Calculations on Ni(H2PO4)2·2H2O (P21/c, no. 14) with r2SCAN+U+rVV10 yield a pressure derivative of the band gap of 33.0 meV/GPa, a computed dE_g/d ln V of -1.68 eV, a computed direct band gap deformation potential ∂E_g,dir/∂ln V of -1.69 eV, a logarithmic volume derivative of the magnetic moment of -0.02 and a modulus of hydrostatic compression of 51.1 GPa.
With r2SCAN meta-GGA, we obtain for CuYSe2 (P3m1, no. 156) a pressure derivative of the band gap of -30.3 meV/GPa, a computed dE_g/d ln V of 2.05 eV, a computed direct band gap deformation potential ∂E_g,dir/∂ln V of -2.39 eV and a modulus of hydrostatic compression of 67.9 GPa.